Calculated properties

[r2SCAN] ordered Ga₀.₆₂₅Al₀.₃₇₅N (R3m): lattice parameter along the a axis = 3.147 Å, cell length c = 61.70 Å
[PBEsol] La₂FeGe₄ (Amm2): lattice parameter along the a axis = 4.238 Å, unit-cell edge length b = 4.326 Å, cell length c = 16.21 Å
[HSE06] NaLi2AsO4 (Pmn21), P substituting for O (site 2 of 3), 1 in 16: lattice parameter along the a axis = 6.971 Å, unit-cell edge length b = 5.294 Å, cell length c = 5.252 Å, average distance from the dopant site to its nearest neighbor = 2.186 Å, atomic volume change ΔΩ/Ω0 = 5.088 %
[PBEsol] LiCu2TaSe4 (P-42m): lattice parameter along the a axis = 5.598 Å, cell length c = 6.187 Å, ρ = 5.403 g cm⁻³, average distance from each atom to its closest neighbor = 2.450 Å, mean bond length at the Se site for 4-fold coordination = 2.472 Å
[r2SCAN] TiAl₃ (I4/mmm), substitutional Sc on the Al site (Sc_Al) (site 2 of 5), 8.33% Sc-doped: lattice parameter along the a axis = 3.897 Å, cell length c = 34.13 Å, mean distance between the dopant and its 12 nearest neighbours = 2.910 Å, atomic volume change ΔΩ/Ω0 = 3.870 %
[r2SCAN] beta′-Mg₉Si₅, substitutional Sb on the Mg site (Sb_Mg) (11-fold site), 1/18 substitution: lattice parameter along the a axis = 7.186 Å, cell length c = 12.33 Å, mean distance between the dopant and its 11 nearest neighbours = 3.164 Å, atomic volume change ΔΩ/Ω0 = 1.593 %
[r2SCAN] Ti₇CuAl₆ (P2/m), substitutional Mo on the Ti site (Mo_Ti) (site 2 of 4), 1/14 substitution: lattice parameter along the a axis = 6.858 Å, unit-cell edge length b = 2.801 Å, cell length c = 11.58 Å, mean distance between the dopant and its 12 nearest neighbours = 2.806 Å, atomic volume change ΔΩ/Ω0 = -0.689 %
[r2SCAN] Sc3Pd2 (R-3): lattice parameter along the a axis = 8.231 Å, cell length c = 15.35 Å
[r2SCAN] IrGa₂ (P-62m): lattice parameter along the a axis = 7.094 Å, cell length c = 3.064 Å
[HSE06] La₄Ti₃O₁₂ (R-3): lattice parameter along the a axis = 5.545 Å, cell length c = 26.16 Å, ρ = 6.373 g cm⁻³, average distance from each atom to its closest neighbor = 2.012 Å, mean bond length at the Ti site for 6-fold coordination = 1.968 Å [experiment: a = 5.551, c = 26.178 Å (12R)]
[PBEsol] ScCu₂Si₂ (P4/nmm): lattice parameter along the a axis = 3.749 Å, cell length c = 10.16 Å, ρ = 5.309 g cm⁻³, average distance from each atom to its closest neighbor = 2.409 Å, mean bond length at the Sc site for 16-fold coordination = 3.019 Å
[r2SCAN] Ca₂Rh₃Pt (R-3m), substitutional Ba on the Ca site (Ba_Ca), 1/8 substitution: lattice parameter along the a axis = 5.335 Å, cell length c = 13.26 Å, mean distance between the dopant and its 16 nearest neighbours = 3.226 Å, atomic volume change ΔΩ/Ω0 = 1.942 %
[r2SCAN] LiNbO3-type MgTiO3 (R3c), Ta substituting for Ti, 1 in 8: lattice parameter along the a axis = 5.087 Å, cell length c = 13.77 Å, mean distance between the dopant and its 3 nearest neighbours = 1.916 Å, atomic volume change ΔΩ/Ω0 = 1.084 %
[r2SCAN] V₃Pd₂ (I4/mmm): lattice parameter along the a axis = 2.969 Å, cell length c = 15.76 Å
[r2SCAN+D3(BJ)] Hf₃VS₄Se₄ (Pm): lattice parameter along the a axis = 5.923 Å, unit-cell edge length b = 3.609 Å, cell length c = 12.55 Å, cell angle beta (conventional cell) = 90.00 °
[r2SCAN] Zr8N7 (C2/m), P substituting for N (site 4 of 4), 1 in 14: lattice parameter along the a axis = 11.36 Å, unit-cell edge length b = 6.574 Å, cell length c = 5.670 Å, mean distance between the dopant and its 6 nearest neighbours = 2.427 Å, atomic volume change ΔΩ/Ω0 = 3.081 %
[r2SCAN] PdNiSn4 (P21/c): lattice parameter along the a axis = 7.017 Å, unit-cell edge length b = 7.033 Å, cell length c = 5.144 Å, ρ = 8.373 g cm⁻³, average distance from each atom to its closest neighbor = 2.627 Å, cell angle beta (conventional cell) = 90.65 °
[r2SCAN] half-Heusler MgNiSb (F-43m), In substituting for Mg, 1 in 8: lattice parameter along the a axis = 6.054 Å, mean distance between the dopant and its 4 nearest neighbours = 2.601 Å, atomic volume change ΔΩ/Ω0 = 1.056 %
[r2SCAN] rock-salt YN (Fm-3m), substitutional Sc on the Y site (Sc_Y), 1/16 substitution: lattice parameter along the a axis = 4.875 Å, mean distance between the dopant and its 6 nearest neighbours = 2.382 Å, atomic volume change ΔΩ/Ω0 = -1.312 %
[r2SCAN] Hf₆PtSe₂ (P-62m): lattice parameter along the a axis = 7.458 Å, cell length c = 3.635 Å, ρ = 13.51 g cm⁻³, average distance from each atom to its closest neighbor = 2.764 Å, shortest nearest-neighbor distance = 2.646 Å
[r2SCAN] ordered Sn₀.₂₅Si₀.₂₅Ge₀.₅ (Amm2): lattice parameter along the a axis = 4.111 Å, unit-cell edge length b = 8.273 Å, cell length c = 11.69 Å
[r2SCAN] Sc₂NbSi₂ (P4/mbm): lattice parameter along the a axis = 6.894 Å, cell length c = 3.777 Å
[r2SCAN] YScInN₃ (C2), substitutional Cd on the In site (Cd_In) (site 1 of 2), 1/6 substitution: lattice parameter along the a axis = 5.740 Å, unit-cell edge length b = 10.00 Å, cell length c = 5.737 Å, mean distance between the dopant and its 6 nearest neighbours = 2.452 Å, atomic volume change ΔΩ/Ω0 = 0.371 %
[r2SCAN+D3(BJ)] TaSe2 (P-6m2), Ge substituting for Se (site 1 of 4), 1 in 24: lattice parameter along the a axis = 3.472 Å, cell length c = 25.38 Å, mean distance between the dopant and its 3 nearest neighbours = 2.559 Å, atomic volume change ΔΩ/Ω0 = 0.277 %
[r2SCAN] β-Ta₂N, substitutional As on the N site (As_N) (site 2 of 2), 1/9 substitution: lattice parameter along the a axis = 5.374 Å, cell length c = 5.003 Å, mean distance between the dopant and its 6 nearest neighbours = 2.439 Å, atomic volume change ΔΩ/Ω0 = 4.680 %
[r2SCAN] Nb6RhAu (Pm-3), Pt substituting for Au, 1 in 4: lattice parameter along the a axis = 5.177 Å, mean distance between the dopant and its 12 nearest neighbours = 2.886 Å, atomic volume change ΔΩ/Ω0 = -0.313 %
[HSE06] Pb4Cd3SnSe8 (Pm): lattice parameter along the a axis = 8.444 Å, unit-cell edge length b = 4.209 Å, cell length c = 12.13 Å
[PBEsol] Pb₇Se₅Te₂ (C2/m), substitutional Ga on the Pb site (Ga_Pb) (site 1 of 4), 1/21 substitution: lattice parameter along the a axis = 7.546 Å, unit-cell edge length b = 4.362 Å, cell length c = 25.10 Å, mean distance between the dopant and its 6 nearest neighbours = 2.877 Å, atomic volume change ΔΩ/Ω0 = -1.339 %
[r2SCAN] Ni₆AuIn₄Bi (P-6m2), substitutional Pb on the In site (Pb_In) (site 2 of 3), 1/12 substitution: lattice parameter along the a axis = 5.223 Å, cell length c = 8.727 Å, mean distance between the dopant and its 6 nearest neighbours = 2.641 Å, atomic volume change ΔΩ/Ω0 = 0.497 %
[r2SCAN+D3(BJ)] Cu₂ZnSnO₄ (Pmm2): lattice parameter along the a axis = 5.426 Å, unit-cell edge length b = 10.90 Å, cell length c = 4.076 Å
[r2SCAN] Ca₆O₅F (C2/m), substitutional Cl on the O site (Cl_O) (site 3 of 3), 1/15 substitution: lattice parameter along the a axis = 5.948 Å, unit-cell edge length b = 10.28 Å, cell length c = 5.953 Å, mean distance between the dopant and its 6 nearest neighbours = 2.588 Å, atomic volume change ΔΩ/Ω0 = 3.208 %
[PBEsol] Ta₂WCu, (110) thin film, with a thickness of about 9 Å: lattice parameter along the a axis = 4.580 Å, unit-cell edge length b = 5.970 Å, average distance from each atom to its closest neighbor = 2.667 Å, separation of the outermost nuclei along the surface normal = 6.837 Å